r2SCAN+rVV10 predicts that a substrate-free ultrathin HfO2 film (polar orthorhombic Pmn21 parent phase, (110) orientation, 5 cation layers) (indexing cell 3.4 × 5.1 × 3.8 Å, biaxial strain: +1.5%, adsorbates: none) (remark: the same calculation in HSE06 missed its lab check; the k-mesh can miss a band edge) has an ionisation energy (from the bulk band edge, mean of both faces) of 7.37 eV. r2SCAN+rVV10 gives an isolated slab with 12 metal-atom layers built from bulk P21/c ZrO2 in the (001) orientation (clean slab) (remark: not checked against measurements; the k-mesh can miss a band edge) an ionisation energy (mean of both faces) of 7.31 eV, an electron affinity (mean of both faces) of 3.42 eV and a calculated band gap (counting any surface states) of 3.9 eV. r2SCAN+rVV10 predicts that a freestanding Al2O3 thin film with (010) surfaces and 7 cation layers derived from the bulk θ structure (C2/m) (bare slab, Miller indices for a 11.8 × 2.9 × 5.6 Å cell) (remark: not checked against measurements; it may have no barrier to the lower form; only metastable; the k-mesh can miss a band edge) has an ionisation energy (mean of both faces) of 6.60 eV, an electron affinity (mean of both faces) of 3.28 eV and a calculated band gap (counting any surface states) of 3.3 eV. HSE06 on r2SCAN+rVV10 geometries gives an isolated slab with 8 metal-atom layers built from bulk ferroelectric Pca21 Hf0.5Zr0.5O2 in the (110) orientation (polar axis c, Hf and Zr in alternate planes, with 1 × (3 O replaced by 2 N) on each face per 37 Å² cell) (remark: not checked against measurements; the k-mesh can miss a band edge) an ionisation energy (face with the higher vacuum level) of 5.84 eV, an ionisation energy (face with the lower vacuum level) of 5.46 eV, an electron affinity (face with the higher vacuum level) of 1.50 eV, an electron affinity (face with the lower vacuum level) of 1.13 eV and a calculated band gap (counting any surface states) of 4.3 eV. r2SCAN+rVV10 predicts that an isolated slab with 6 metal-atom layers built from bulk ferroelectric Pca21 HfO2 in the (001) orientation (polar axis c, 1×2 cell, with 2 × (OH⁻ added on the positive face and H⁺ added on the negative face), doped with 1 La for Hf and 1 F for O per 52 Å² cell, dopants in the middle layers) (remark: not checked against measurements; sensitive to the arrangement of H; the k-mesh can miss a band edge) has an ionisation energy (polarization's positive face) of 6.92 eV, an ionisation energy (polarization's negative face) of 6.96 eV, an electron affinity (polarization's positive face) of 2.63 eV, an electron affinity (polarization's negative face) of 2.68 eV and a calculated band gap (counting any surface states) of 4.3 eV. one-shot HSE06 on r2SCAN+rVV10 orbitals and geometries predicts that a free-standing fluorite-type CeO2 (Fm-3m) nanosheet with (111) faces and 6 cation layers (clean slab) (remark: not checked against measurements; the k-mesh can miss a band edge) has an ionisation energy (mean of both faces) of 7.17 eV. r2SCAN+rVV10 predicts that an unsupported (10-10) nanosheet of 6 cation layers taken from the wurtzite polymorph of AlN (P6_3mc) (clean film held at +2% biaxial lattice strain) (remark: not checked against measurements; the k-mesh can miss a band edge) has an ionisation energy (mean of both faces) of 5.89 eV, an electron affinity (mean of both faces) of 2.36 eV and a calculated band gap (counting any surface states) of 3.5 eV. r2SCAN+rVV10 gives a free-standing (001) film of 6 cation layers cut from polar orthorhombic (Pca21) HfO2 (polar axis c, 1×2 cell, with 2 × (OH⁻ added on the positive face and H⁺ added on the negative face), doped with 1 Ce for Hf per 52 Å² cell, dopants in the middle layers) (remark: not checked against measurements; includes a lasting rearrangement of the host; sensitive to the arrangement of H; the k-mesh can miss a band edge) an ionisation energy (polarization's positive face) of 6.90 eV, an ionisation energy (polarization's negative face) of 5.62 eV, an electron affinity (polarization's positive face) of 4.79 eV, an electron affinity (polarization's negative face) of 3.51 eV and a calculated band gap (counting any surface states) of 2.1 eV. r2SCAN+rVV10 predicts that a substrate-free SnO2 film (tetragonal rutile, P42/mnm) with (110) orientation and 3 layers of cations (clean slab) (remark: the same calculation in HSE06 missed its lab check; the k-mesh can miss a band edge) has an ionisation energy (from the bulk band edge, mean of both faces) of 8.19 eV.